We ran ωB97M-V//ωB97X-D3(BJ) on the gas-phase dissociation HCOOMe⁺ → O2CH + CH3⁺ (parent molecule: methyl formate) (remark: not checked against measurements) and found that its E_diss at 0 K is 2.95 eV. When the gas-phase dissociation CH2FCH=CH2⁺ → allyl + F⁺ (parent molecule: 3-fluoropropene, allyl: allyl radical) is calculated with ωB97M-V//ωB97X-D3(BJ) (remark: not checked against measurements), the E_diss at 0 K is 11.81 eV. When NbO₂Br⁺ → NbOBr⁺ + O (gas phase) is calculated with ωB97M-V//ωB97X-D3(BJ) (remark: not checked against measurements), the E_diss at 0 K is 3.74 eV. When the gas-phase reaction SbO(OH)₂⁻ → SbO(OH) + OH⁻ is calculated with ωB97M-V//ωB97X-D3(BJ) (remark: not checked against measurements), the E_diss at 0 K is 3.56 eV. We ran ωB97M-V//ωB97X-D3(BJ) on the dissociation of GeO₂⁻ into GeO and O⁻ in the gas phase (remark: not checked against measurements) and found that its E_diss at 0 K is 3.45 eV. When the gas-phase dissociation Ru(CO)4(NH3)⁺ → Ru(CO)4 + NH3⁺ is calculated with ωB97M-V//ωB97X-D3(BJ) (remark: not checked against measurements), the E_diss at 0 K is 4.36 eV. When ZrFCl₂⁺ → ZrFCl⁺ + Cl (gas phase) is calculated with ωB97M-V//ωB97X-D3(BJ) (remark: not checked against measurements), the E_diss at 0 K is 4.59 eV. We ran ωB97M-V//ωB97X-D3(BJ) on the gas-phase dissociation CH2=CMeCOOMe⁺ → CH3OCO + CH3CCH2⁺ (parent molecule: methyl methacrylate) (remark: not checked against measurements) and found that its E_diss at 0 K is 2.32 eV. We ran ωB97M-V//ωB97X-D3(BJ) on the gas-phase dissociation AlCl3(thf)⁻ (in loosely held pieces) → AlCl3⁻ + THF (thf: tetrahydrofuran) (remark: not checked against measurements; the ion is at best metastable; a dipole-bound anion wouldn't show in this basis) and found that its E_diss at 0 K is 0.33 eV. We ran ωB97M-V//ωB97X-D3(BJ) on the gas-phase dissociation 2-C5F8⁻ → CF3CCCF2 + CF3⁻ (parent molecule: octafluoro-2-pentyne) (remark: not checked against measurements) and found that its E_diss at 0 K is 2.83 eV. When the gas-phase dissociation CF3COMe⁻ → CF3C(O)CH2 + H⁻ (parent molecule: 1,1,1-trifluoroacetone) is calculated with ωB97M-V//ωB97X-D3(BJ) (remark: not checked against measurements), the E_diss at 0 K is 3.46 eV. We ran ωB97M-V//ωB97X-D3(BJ) on the dissociation of GaBr₃(C₂H₄)⁻ into GaBr₂(C₂H₄) and Br⁻ in the gas phase (remark: not checked against measurements) and found that its E_diss at 0 K is 2.32 eV.